[DFT (LDA)] BaIrSiO6 in P312, +2.25% shear strain between [0001] and [11-20]: DOS within ~0.2 eV of EF = 0.761 states/eV per atom, spin polarization near the Fermi level = 14.77 %, maximum atom-resolved spin moment = 0.346 μ_B
[DFT-PBEsol] cubic intermetallic Rh7Al in Fm-3m, #225, -2.25% (001) biaxial strain: DOS within ~0.2 eV of EF = 0.952 states/eV per atom, E(ε) − E(0) = 19.85 meV/atom, mean in-plane normal stress in the tension-positive convention = -10.55 GPa